Simulation summary

orthorhombic molybdenum(II) iodide (Cmce, No. 64) by rev-vdW-DF2 → shortest I-Mo interatomic distance 2.788 Å, nearest-neighbour Mo-Mo distance 2.666 Å